DFT results

Within DFT-HSE06, Al on Ga's site next to Mg on Ga's site in wurtzite GaN (space group P63mc) (charge 0, spin 1/2, about C1 symmetry, nucleus: Mg with 4 N at 2.04 to 2.05 Å, part of the defect, 2.05 Å from the atom with the most spin) (remark: may not be the lowest state of this charge; not fully relaxed; the cell is far too small for this state; the isotropic part lacks core polarization) is found to have a magnesium-25 hyperfine interaction along the principal axis of weakest coupling of 1.68 MHz, a principal value of A(²⁵Mg) with the second-largest magnitude of 2.18 MHz and a magnesium-25 hyperfine interaction along the principal axis of strongest coupling of 2.19 MHz.